First-principles data

r2SCAN+rVV10 gives Mo5P3 (I4/mcm) a net moment of 0.0 μB/atom.
r²SCAN gives a (211)-oriented surface of cubic perovskite TiCaO3 (remark: perhaps lowered by a distortion) a surface energy of 1.1 J/m2.